Computed values

formula  space group  system  theory  result
MgV2O5  Cmcm  -  rev-vdW-DF2+U+SOC  max. atomic spin moment ms 1.033 μ_B; maximum absolute site-resolved orbital moment m_orb 0.013 μ_B
Co2Ni8Zn  C2/m  (100) surface, 18.2 Å film  HSE06  max. atomic spin moment ms 2.354 μ_B